First-principles data

Within transition-state theory on HSE06-D3(BJ)//r2SCAN+rVV10, H2O adsorbed on a full inhibitor layer of acetic acid (bound by AcOH + OH* → C2H3O2* + H2O; 3.4 per nm²) on amorphous SiO₂ surface with an OH density of 4.1 nm⁻² (surface cell area 1.45 nm², p = 10 Pa) (remark: r2SCAN+rVV10 missed its lab check on layers' densities and losses; one patch of a glass that a learned potential made; the slab has a lower form) is found to have a log10 of the equilibrium site occupancy (fraction of sites) by the intact molecule at 250 °C, neglecting reactions of -7.3.